Calculated properties

Neutral antisite niobium on the molybdenum sublattice in Nb₂VMo (Fm3̄m, no. 225) (relative to the pure elements, supercell of 32 atoms) was studied in GGA-PBEsol, where its energy of formation equals 0.39 eV.
GeSi₅ (101̄1) (R32, no. 155) (11.1 Å thick hydrogen-passivated film) was studied in HSE06, where its calculated VBM–CBM gap equals 1.80 eV.